DFT results

crystal & symmetry & case & theory & remark & result \\
\hline
beta-trisilicon tetranitride & - & magnesium–vacancy defect pair (Mg$_{Si}$–V$_{N}$), charge -2, spin 1/2, on the N site with 3 Si at a mean 1.73 Å, about Cs symmetry, nucleus: N with 2 Si at 1.66 Å and 1 Mg at 2.00 Å, 3.05 Å from the atom with the most spin & HSE & - & isotropic ¹⁴N hyperfine coupling a 6.78 MHz; axial ¹⁴N hyperfine coupling b (A∥ = a + 2b) 0.73 MHz; net spin on the atom (in its Voronoi cell) 0.018 electrons; net s spin on the atom (in its PAW sphere) 0.002 electrons; net p spin on the atom (in its PAW sphere) 0.008 electrons \\
aluminium nitride & - & vacancy on the aluminum sublattice (V$_{Al}$), charge -1, spin 1, about Cs symmetry, nucleus: N with 4 Al at 1.88 to 1.90 Å, 2.91 Å from the atom with the most spin, mean of 2 alike & PBEsol on HSE06 geometries & - & isotropic ¹⁴N hyperfine coupling a 1.18 MHz; axial ¹⁴N hyperfine coupling b (A∥ = a + 2b) 1.17 MHz; quadrupole coupling eQVzz/h of ¹⁴N -0.07 MHz; net spin on the atom (in its Voronoi cell) 0.042 electrons \\
Si2N2O & Cmc21 & vacancy of Si next to interstitial H, charge -2, spin 1/2, about C1 symmetry, nucleus: N with 2 Si at 1.62 to 1.63 Å, 3.09 Å from the atom with the most spin & HSE & - & isotropic ¹⁴N hyperfine coupling a 11.6 MHz; axial ¹⁴N hyperfine coupling b (A∥ = a + 2b) 2.09 MHz; quadrupole coupling eQVzz/h of ¹⁴N -1.15 MHz; field-gradient asymmetry η 0.84; net spin on the atom (in its Voronoi cell) 0.042 electrons; net s spin on the atom (in its PAW sphere) 0.004 electrons \\
wurtzite GaN & P63mc & interstitial F next to interstitial H, charge +1, spin 1/2, about C1 symmetry, nucleus: N with 1 H at 1.02 Å and 2 Ga at 1.89 to 1.90 Å, with the most spin & HSE & a lower, rearranged state exists & isotropic ¹⁴N hyperfine coupling a 36.3 MHz; axial ¹⁴N hyperfine coupling b (A∥ = a + 2b) 41.0 MHz; quadrupole coupling eQVzz/h of ¹⁴N 2.95 MHz; field-gradient asymmetry η 0.78; net spin on the atom (in its Voronoi cell) 0.732 electrons; net s spin on the atom (in its PAW sphere) 0.023 electrons \\